Task: estimate the PBEsol result for the Na₃CrO₄ (100) surface [I-42m, no. 121] (5.0 Å thick film).
Answer: density of states N(E) averaged over approximately EF ± 0.2 eV 0.570 states/eV per atom, spin polarization near the Fermi level 98.98 % and largest atomic spin magnetic moment 0.662 μB

Q: What does HSEsol give for the CaMgAgGa (110) surface [F-43m, no. 216] (4.9 Å thick film)?
A: The density of states N(E) averaged over approximately EF ± 0.2 eV is 0.336 states/eV per atom.

Q: What does r2SCAN+SOC give for TiAu₄ [I4/m, no. 87]?
A: The density of states N(E) averaged over approximately EF ± 0.2 eV is 0.626 states/eV per atom.

Q: What does PBEsol give for the Ca₂PtPd (110) surface [Fm-3m, no. 225] (4.9 Å thick film)?
A: The density of states N(E) averaged over approximately EF ± 0.2 eV is 0.420 states/eV per atom.

Q: What does MVS give for the TaRh (101) surface [P4/mmm, no. 123] (13.7 Å thick film)?
A: The density of states N(E) averaged over approximately EF ± 0.2 eV is 0.639 states/eV per atom.

Q: What does r²SCAN give for NdRu₂Ge₂ [I4/mmm, no. 139]?
A: The density of states N(E) averaged over approximately EF ± 0.2 eV is 0.450 states/eV per atom.

Task: estimate the HSE06+D3(BJ) result for a sheet of GeSeTe [C2/m, no. 12] (1L).
Answer: density of states N(E) averaged over approximately EF ± 0.2 eV 0.346 states/eV per atom

Q: What does r2SCAN+SOC give for the (0001) surface of ScTi3In3 [P63/m] (11.7 Å film)?
A: The density of states N(E) averaged over approximately EF ± 0.2 eV is 1.018 states/eV per atom.

Q: What does r²SCAN give for the WFe₂Ni (100) surface [I-4m2, no. 119] (7.2 Å thick film)?
A: The density of states N(E) averaged over approximately EF ± 0.2 eV is 0.804 states/eV per atom, the spin polarization near the Fermi level is -45.69 % and the largest atomic spin magnetic moment is 3.078 μB.

Task: estimate the HSE06 result for the YTaGe (100) surface [P4/nmm, no. 129] (8.0 Å thick film).
Answer: density of states N(E) averaged over approximately EF ± 0.2 eV 0.439 states/eV per atom

Q: What does r²SCAN give for Co₂PtNi₂ [C2/m, no. 12]?
A: The density of states N(E) averaged over approximately EF ± 0.2 eV is 0.946 states/eV per atom, the spin polarization near the Fermi level is -71.02 % and the largest atomic spin magnetic moment is 1.976 μB.

Task: estimate the PBEsol result for the Ca₆Pd₅Ag (010) surface [Cmmm, no. 65] (7.4 Å thick film) (remark: doubtful).
Answer: density of states N(E) averaged over approximately EF ± 0.2 eV 0.325 states/eV per atom